LiSr2AgP2 (Pmmn)
functional: DFT (r2SCAN)
D_calc: 4.277 g/cc
⟨dNN⟩: 2.748 Å

Y2PdMn3Al4 (P-4m2)
functional: DFT (r2SCAN)
D_calc: 4.860 g/cc
⟨dNN⟩: 2.656 Å
unit-cell edge length a: 4.199 Å
c-axis lattice parameter: 10.79 Å
mean radius of the first coordination shell around the aluminum site: 2.546 Å

RhPt6Ag3 (P3m1)
functional: DFT (r2SCAN)
D_calc: 16.91 g/cc
⟨dNN⟩: 2.761 Å
unit-cell edge length a: 2.768 Å
c-axis lattice parameter: 23.63 Å
average of the 12 shortest interatomic distances from the Rh site: 2.758 Å

SrLaScO4 (I4mm)
functional: DFT (r2SCAN)
D_calc: 5.453 g/cc
⟨dNN⟩: 2.150 Å
unit-cell edge length a: 4.031 Å
c-axis lattice parameter: 12.57 Å
average of the 6 shortest interatomic distances from the Sc site: 2.068 Å

ordered In0.5Al0.5Bi (Cm)
functional: DFT-PBEsol
D_calc: 6.660 g/cc
⟨dNN⟩: 2.788 Å

scheelite-type gadolinium orthoarsenate
functional: DFT-PBEsol
D_calc: 6.881 g/cc
⟨dNN⟩: 1.817 Å
unit-cell edge length a: 5.033 Å
c-axis lattice parameter: 11.29 Å
average of the 4 shortest interatomic distances from the As site: 1.709 Å

PbZn4S5 (I4/mmm)
functional: DFT (r2SCAN)
D_calc: 5.611 g/cc
⟨dNN⟩: 2.459 Å
unit-cell edge length a: 3.811 Å
c-axis lattice parameter: 25.64 Å
average of the 6 shortest interatomic distances from the S site: 2.651 Å

SnMo3S2Te6 (P3m1)
functional: r2SCAN+rVV10
D_calc: 6.940 g/cc
⟨dNN⟩: 2.759 Å
unit-cell edge length a: 3.415 Å
c-axis lattice parameter: 29.29 Å
average of the 6 shortest interatomic distances from the Sn site: 3.271 Å

Cd4SnTe5 (R-3m)
functional: DFT (r2SCAN)
D_calc: 6.950 g/cc
⟨dNN⟩: 3.039 Å
unit-cell edge length a: 4.335 Å
c-axis lattice parameter: 53.15 Å
average of the 6 shortest interatomic distances from the Te site: 3.067 Å

ZrNb3Si2 (Fmm2)
functional: DFT (r2SCAN)
D_calc: 6.965 g/cc
⟨dNN⟩: 2.645 Å
unit-cell edge length a: 5.155 Å
b: 8.966 Å
c-axis lattice parameter: 8.793 Å
average of the 15 shortest interatomic distances from the Nb site: 3.071 Å

FeV3P4 (Pm)
functional: DFT (r2SCAN)
remark: doubtful
D_calc: 5.264 g/cc
⟨dNN⟩: 2.337 Å
unit-cell edge length a: 5.402 Å
b: 3.198 Å
c-axis lattice parameter: 6.073 Å
β angle of the conventional unit cell: 90.23 °

BaCo2Ga2 (I4/mmm)
functional: DFT-PBEsol
D_calc: 6.865 g/cc
⟨dNN⟩: 2.547 Å
unit-cell edge length a: 4.192 Å
c-axis lattice parameter: 10.87 Å
average of the 4 shortest interatomic distances from the Ga site: 2.330 Å

Y6CSb2S3 (C2/m)
functional: DFT (r2SCAN)
D_calc: 5.059 g/cc
⟨dNN⟩: 2.695 Å
unit-cell edge length a: 18.29 Å
b: 3.984 Å
c-axis lattice parameter: 8.112 Å
β angle of the conventional unit cell: 100.4 °

Cu3AgCd2Si2Se8 (C2)
functional: hybrid DFT (HSE06)
D_calc: 5.356 g/cc
⟨dNN⟩: 2.388 Å
unit-cell edge length a: 8.184 Å
b: 11.21 Å
c-axis lattice parameter: 8.188 Å
β angle of the conventional unit cell: 90.03 °

GdPdGe (P-62m)
functional: DFT-PBEsol
D_calc: 9.703 g/cc
⟨dNN⟩: 2.753 Å
unit-cell edge length a: 7.164 Å
c-axis lattice parameter: 3.884 Å
average of the 12 shortest interatomic distances from the Ge site: 3.007 Å

Ti2MoRh (P4/mmm), P4/mmm order with 33% unlike pairs
functional: DFT (r2SCAN)
D_calc: 8.041 g/cc
⟨dNN⟩: 2.699 Å

IrCoCu2Al6 (P3m1)
functional: DFT (r2SCAN)
D_calc: 6.163 g/cc
⟨dNN⟩: 2.426 Å
unit-cell edge length a: 4.114 Å
c-axis lattice parameter: 9.930 Å
average of the 11 shortest interatomic distances from the Ir site: 2.608 Å

HfMo5 (Cmmm)
functional: DFT (r2SCAN)
D_calc: 11.15 g/cc
⟨dNN⟩: 2.736 Å
unit-cell edge length a: 4.502 Å
b: 9.648 Å
c-axis lattice parameter: 4.513 Å
average of the 8 shortest interatomic distances from the Hf site: 2.798 Å

Ag5Cd4 (I4/mmm)
functional: DFT-PBEsol
D_calc: 10.15 g/cc
⟨dNN⟩: 2.920 Å
unit-cell edge length a: 8.843 Å
c-axis lattice parameter: 4.140 Å
average of the 12 shortest interatomic distances from the Cd site: 2.945 Å

elpasolite Cs2KInF6 (Fm-3m)
functional: DFT (r2SCAN)
D_calc: 4.461 g/cc
⟨dNN⟩: 2.372 Å
unit-cell edge length a: 9.263 Å
average of the 6 shortest interatomic distances from the In site: 2.086 Å

LaIr2GaSi (I4mm)
functional: DFT (r2SCAN)
D_calc: 11.30 g/cc
⟨dNN⟩: 2.576 Å
unit-cell edge length a: 4.201 Å
c-axis lattice parameter: 10.34 Å
average of the 5 shortest interatomic distances from the Ga site: 2.545 Å

CsPF4 (C2)
functional: DFT (r2SCAN)
D_calc: 3.219 g/cc
⟨dNN⟩: 1.916 Å
unit-cell edge length a: 8.654 Å
b: 5.088 Å
c-axis lattice parameter: 6.297 Å
β angle of the conventional unit cell: 116.8 °

Ta3Tl2S6 (R32)
functional: DFT-PBEsol
D_calc: 8.240 g/cc
⟨dNN⟩: 2.579 Å
unit-cell edge length a: 5.768 Å
c-axis lattice parameter: 24.00 Å
average of the 9 shortest interatomic distances from the Tl site: 3.193 Å

HfPtTe4 (P1)
functional: r2SCAN+D3(BJ)
D_calc: 8.432 g/cc
⟨dNN⟩: 2.725 Å
unit-cell edge length a: 7.634 Å
b: 7.776 Å
c-axis lattice parameter: 12.42 Å
average of the 3 shortest interatomic distances from the Te site: 2.797 Å